We ran PBEsol (partly with r2SCAN force constants) + T-matrix and Boltzmann transport on La on C's site in 4H-SiC (space group P63mc) (4H polytype, hexagonal (h) C site, charge +2, 1 unpaired electron, La relaxed off the site, no free-carrier scattering, 1e20 defects/cm³) (remark: the same calculation in r2SCAN missed its lab check on dopants that give free carriers; leaves out scattering by the defect's spin or reorientation; from a small supercell, whose images affect the defect strongly; sensitive to a small gap between the defect's levels) and found that its mean phonon-defect scattering rate from the mass change alone (2 THz) is 2.4 ns⁻¹, its mean phonon-defect scattering rate from the mass change alone (3 THz) is 23 ns⁻¹, its mean phonon-defect scattering rate from the mass change alone (4 THz) is 260 ns⁻¹, its mean phonon-defect scattering rate from the mass change alone (6 THz) is 160 ns⁻¹, its mean phonon-defect scattering rate from the mass change alone (8 THz) is 67 ns⁻¹ and its mean phonon-defect scattering rate from the mass change alone (12 THz) is 85 ns⁻¹.